Computed values

According to r²SCAN, scandium manganese carbide (ScMnC2) in P63/mmc has a formation enthalpy of -0.4 eV atom⁻¹.
At the r2SCAN+rVV10 level, Mn3SbO6 in P1 shows a formation enthalpy of -1.9 eV atom⁻¹.